We ran DD-PBE0 on HSE06 geometries on a complex of a gallium vacancy defect and selenium replacing arsenic in ZB GaAs (charge 0, spin 1, about Cs symmetry, nucleus: As with 4 Ga at 2.45 to 2.48 Å, 4.09 Å from the atom with the most spin, mean of 2 alike) (remark: the ground state is unsure) and found that its ⁷⁵As NQCC is 13.6 MHz and its spin-up minus spin-down electron count in the atom's Voronoi cell is 0.043 electrons.